DFT results

## SiC in P63mc, No. 186, Si vacancy at the C core of the Frank partial of vacancy type, 4H polytype, Burgers vector 1/4[0001], line along ⟨11-20⟩, fault plane (0001), lowest core structure found, one defect per 12.3 Å of line
dielectric-dependent r2SCAN hybrid on r2SCAN geometries results
remark: the same calculation in r2SCAN missed its lab check in Si; a neighbour fills the vacancy at the core or in the bulk
binding energy to the dislocation (positive = attractive) for a mid-gap Fermi level, charge state 0 at the core and +1 in the bulk: 3.72 eV

## elementary step cyclo[CH(SiH2)CHCHCHCH]_ads → Cp_ads + SiH2_ads at the silicon-terminated NiSi2(111) surface
RPBE//rev-vdW-DF2 results
energy barrier for the surface reaction from the adsorbed initial state: 1.11 eV

## monoclinic ZrO2, oxygen–zirconium divacancy, charge -3, spin 1/2, on the O site with 3 Zr at a mean 2.09 Å, about C1 symmetry, nucleus: Zr with 7 O at 2.06 to 2.28 Å, 3.39 Å from the atom with the most spin
DD-PBE0 on HSE06 geometries results
N↑ − N↓ in the atom's Voronoi cell: 0.011 electrons

## TaAs in I41md, No. 109, free-standing 0.6 nm diameter [110] nanowire, 8 atoms per repeat, as Ta4As4, 300 K, current along the wire
r²SCAN results
remark: not checked against measurements; partly reconstructed from the ideal cut
ballistic conductance: 3.00 G₀
area-specific ballistic conductance G_bal/A: 0.814 ×10¹⁵ S/m²
ballistic conductance per unit area relative to bulk: 18.6
relative conductivity σ/σ_bulk (constant-τ approximation, same τ for both): 32.8

## surface-hydroxylated (0001) α-Al2O3 (areal density of bridging OH = 15.3 nm⁻²), F atom (bonded to C; one of 3 alike) of intact adsorbed CF3COOH, coverage 0.73 per nm²
r2SCAN on r2SCAN+rVV10 geometries results
remark: partly dissociated, with a bond stretched by over 18%
Bader charge on F in the ground state: -0.66 e
Bader charge on core-ionised F, counting the hole's positive charge: 0.08 e
ΔN_Bader of the adsorbate (core-hole state minus ground state, overestimates charge transfer): 0.07

## dissociation of adsorbed CuO into adsorbed Cu and O on Cu(111)
RPBE//rev-vdW-DF2 results
remark: this method puts whole depositions too far uphill
reaction energy at infinite separation of the adsorbed species: -0.14 eV

## Ti(NMe2)4 adsorbed on bare W(110), coverage 0.88 per nm², intact
rev-vdW-DF2 results
remark: the same calculation in r2SCAN+rVV10 missed its lab check; at best metastable, as a reacted form is lower in r2SCAN+rVV10
adsorption energy E_ads (negative = exothermic): -3.33 eV

## gaseous SnEtCl, name: chloro(ethyl)tin
ωB97M-V//ωB97X-D3(BJ) results
Sn 5p weight in the hole orbital created by vertical ionization: 33 %
C 2p weight in the hole orbital created by vertical ionization: 32 %
Sn 5s weight in the hole orbital created by vertical ionization: 16 %
Cl 3p weight in the hole orbital created by vertical ionization: 9 %
H 1s weight in the hole orbital created by vertical ionization: 6 %
r_rms (ionized orbital, vertical ionization): 2.0 angstrom

## aqueous Hf-O scission with OH⁻ as the etching species (Hf(OH)3-OHf(OH)3 cluster for HfO2), 4 further explicit waters, etchant at 1 mol/L, hydrolysis
LC-ωPBE-D3(BJ)/SMD//B3LYP-D4 results
remark: this method missed its lab check; the change with temperature is unreliable; the metal has fewer neighbors than in many solids, so may react far more easily than its film; the metal may hold too few waters; ωB97M-V's barriers on metals are below measured ones; forms with a further bridge, which can be much lower, were left out
log10 k (Eyring, per bond, k in s⁻¹, 80 °C, 1 M etchant): 4.6

## rock-salt TaC(001) / bcc Mo(110) junction, listed from the bottom up, matched at 5:7 surface cells, strained by up to 0.6%, each crystal's close-packed rows turned from the last one's by 9°
PBEsol + Landauer transport results
remark: the same calculation in r2SCAN missed its lab check on sharp joins of pure metals; an idealized interface
resistance–area product (RA): 1.48 fΩ m²
average interface reflection coefficient for electrons coming from the TaC below: 55.6 %
mean electron reflection probability for incidence from the upper Mo: 65.8 %
Landauer conductance per unit cross-sectional area: 0.4091 ×10¹⁵ S/m²

## the reaction CH3C(O)2CHC(CH3)O* + O* → CH3C(O)2CHC(CH2)O* + OH* on Mo(110)
rev-vdW-DF2 results
remark: this method missed its lab check; the barrier may be too low, as DFT didn't follow the whole path
transition-state energy relative to the separately adsorbed reactants: 1.28 eV

## bare Ru(10-10) slab, reaction aniline → C6H6N* + H* (by C-H scission), 0.92 nm² cell
optB88-vdW//r2SCAN+rVV10 results
remark: r2SCAN+rVV10 missed its lab check on barriers; its electronic state is in doubt; r2SCAN+rVV10's magnetism here may be an artefact
reaction barrier from the adsorbed state: 0.36 eV
ETS relative to the separated reactants: -2.25 eV

## the gas-phase dissociative electron attachment e⁻ + GaOBr → GaBr⁻ + O
CCSD(T)//ωB97X-D3(BJ) results
remark: not checked against measurements
thermodynamic threshold (T = 0 K): 2.90 eV

## amorphous InGaZnO4 of low density (5.24 g/cm³), O atom (bonded to 2 In and 1 Ga at 1.89 to 2.40 Å), defect-free, quenched sample 1
r2SCAN with semicore states results
remark: such values missed their lab check; a learned potential made the glass
¹⁷O NMR quadrupolar coupling parameter C_Q: -2.93 MHz

## vacancy of P in free-standing monolayer phosphorene
HSE results
ground-state charge for electron chemical potential at midgap: 0.00 e
maximum stable charge state: 0.00 e
lowest stable charge state: -1 e

## adlayer of RuCp on Al-terminated RuAl(100), 1.07 nm² cell
rev-vdW-DF2 results
remark: not checked against measurements
average formation energy per adsorbate at a coverage of 0.9 nm⁻², relative to bulk Ru and gas-phase CH4 and H2: 4.78 eV
average formation energy per adsorbate at a coverage of 1.9 nm⁻², relative to bulk Ru and gas-phase CH4 and H2: 4.72 eV
average formation energy per adsorbate at a coverage of 2.8 nm⁻², relative to bulk Ru and gas-phase CH4 and H2: 4.71 eV
average formation energy per adsorbate at a coverage of 3.7 nm⁻², relative to bulk Ru and gas-phase CH4 and H2: 5.03 eV

## free-standing (101) slab of tetragonal (P42/nmc) ZrO2 with 6 cation layers, indexed on a 3.6 × 3.6 × 5.2 Å cell, bare, doped with 1 Si for Zr per 45 Å² cell, dopants in the second cation layer
one-shot HSE06 on r2SCAN+rVV10 orbitals and geometries results
remark: not checked against measurements
silicon doping energy ΔE for film + SiO2 (α-cristobalite) → doped film + ZrO2 (monoclinic): 0.862 eV per Si

## heavily bismuth-doped 3C-SiC (F-43m, doping concentration 1.5×10²¹ cm⁻³, 3.12% Si-site substitution), periodic array of neutral dopants, at the undoped r2SCAN lattice, no spin-orbit coupling
TASK on r2SCAN geometries results
remark: not checked against measurements
free-electron-to-donor ratio n/ND: 1

## SiOCH, modeled as methylated amorphous SiO2 with 2.8 Si-CH3 and 1.4 OH per nm², reaction phenol → OPh* + H* (by O-H scission, opening one of the surface's Si-O bonds), 1.45 nm² cell
rev-vdW-DF2//r2SCAN+rVV10 results
remark: r2SCAN+rVV10 missed its lab check on barriers; one patch of a glass that a learned potential made; the slab may have a lower form
reaction barrier from the adsorbed state: 1.22 eV
ETS relative to the separated reactants: 0.42 eV

## the gas-phase reaction MoCl5(NH3) → MoCl5 + NH3
ωB97M(2)//PBE0-D3(BJ) results
remark: this method missed its lab check
bond-breaking enthalpy at 298 K: 107.2 kJ mol⁻¹

## surface reaction (CH3)3CNH2_ads → CH3C(CH2)(CH3)NH2_ads + H_ads on Ir(111) with 11.6 × 10¹⁴ cm⁻² of preadsorbed F, 1.03 nm² cell
rev-vdW-DF2 results
d(C–H) at the transition state for the bond being cleaved: 1.61 angstrom
TS imaginary mode frequency with a frozen slab (absolute value): 805 1/cm
net QTAIM charge on the adsorbate in the transition state: 0.66 e
ZPE(TS) − ZPE(reactant state): -0.10 eV

## gas-phase dissociative electron attachment e⁻ + Si(NMe2)(OMe)3 → Si(NMe2)(OMe)2 + OCH3⁻
ωB97M-V//ωB97X-D3(BJ) results
remark: not checked against measurements
thermodynamic threshold (T = 0 K): 3.83 eV

## aqueous cleavage of the Si-H bond of Si(BH3⁻)(SiH3)(OH)-H (a cluster model of silicon with boron) by F⁻, 3 further explicit waters, etchant at 1 mol/L, associative path
ωB97M-V/SMD//B3LYP-D4 results
remark: this method missed its lab check; continuum solvation is poor at so high a charge
electronic energy of the pre-reaction complex with respect to the separated reactants: -38.5 kJ mol⁻¹
electronic energy of TS1 (Si–F bond formation) relative to the isolated reactants: 35.8 kJ mol⁻¹
electronic energy ΔE of the addition intermediate referenced to the free reactants: 26.6 kJ mol⁻¹
electronic energy of the second transition state relative to the separated reactants (Si-H breaks and 2 H transfers): 45.9 kJ/mol
electronic energy of the product complex relative to the isolated reactants: -59.2 kJ mol⁻¹

## 1T-ZrS2 monolayer, free-standing, with one top-side S point vacancy and one Na atom, where it lands from below
r2SCAN+rVV10 results
Bader charge on the Na atom: 0.90 e
shortest Na-S distance: 2.74 angstrom

## a-HfO2/a-Al2O3 stack, Hf atom (bonded to 5 O at 1.96 to 2.09 Å; 1.0 Å into the amorphous HfO2 from the interface) in a stack
r2SCAN ΔSCF on HSE06 geometries results
remark: atoms' shifts narrowly missed their lab check; one small model of the interface; the frozen core made Hf's shifts 21% too large in test molecules
Hf 4f binding energy shift relative to the average inside the amorphous HfO2: 0.21 eV

## fluorine-terminated m-HfO2(-111) with a F surface density of 18.3 nm⁻², reaction Hf(acac)3* + F* + Hacac(g) → Hf(acac)4* + HF(g) at a top Hf atom (originally bonded to already come out onto the surface, 6.3 Å from its site, and has 6 F), in a rebuilt form of the surface, 1.31 nm² cell
r2SCAN+rVV10 results
remark: not checked against measurements; a state may be metastable; crowded by its periodic images; the surface has many rebuilt forms, and lower ones may exist; the surface is metastable, as it has a lower form
ligand-uptake reaction energy: 0.69 eV

## the gas-phase reaction MoHCl3(PMe3)2 → MoCl2(PMe3)2 + HCl
r2SCAN-D4//PBE0-D3(BJ) results
remark: not checked against measurements; the products need a change of spin
single-step enthalpy barrier at 298 K: 189.9 kJ mol⁻¹

## beta1-V2H
rev-vdW-DF2 results
volume: 9.5 Å³ per atom

## InAl7N8 in Cm, No. 8, B-for-N substitution, an ordered alloy, on the 2a site with 4 Al neighbours at a mean 1.94 Å, with the pure elements as reservoirs
r2SCAN with HSE06 band edges results
remark: not checked against measurements
formation energy (EF = Eg/2): 6.62 eV
energetically most favorable charge state, Fermi level halfway between VBM and CBM: 0.00 e

## cyclo-[CH2CH2CH2CH2CH2CH2] on Al-terminated Al3Ti(110)
optB88-vdW//rev-vdW-DF2 results
remark: the same calculation in rev-vdW-DF2 missed its lab check
E_ads (negative if bound): -0.50 eV
formation energy ΔEf with respect to gaseous CH4 and H2: 3.32 eV

## substitutional F at the O site in a-InGaZnO with In:Ga:Zn = 3:2:1, at an O site originally bonded to Ga at 2.00 Å, In at 2.15 Å, In at 2.17 Å, In at 2.23 Å
HISS results
remark: a learned potential made the glass; not checked against measurements; one site in one model; includes a lasting rearrangement of the glass
transition level (+/-) below Ec: -0.44 eV

## dimerized Si(100)-(2×1) with one terminal Si-Cl bond per dimer atom, etch step (*Ge)2(*GeCl)SiCl + HCl(g) → (*Ge)(*GeCl)SiCl2 + *GeH (HCl breaking the Si-Ge back bond; Ge in place of three of the site's Si neighbours), 1.18 nm² cell
RPBE//r2SCAN+rVV10 results
remark: r2SCAN+rVV10 missed its lab check on barriers; a higher saddle may lie on the way
activation energy Ea with respect to the adsorbed reactant state: 2.29 eV
TS energy relative to isolated reactants: 2.34 eV
reverse activation energy: 1.32 eV
overall activation barrier ΔE‡ (largest uphill difference between any state and a subsequent one): 2.34 eV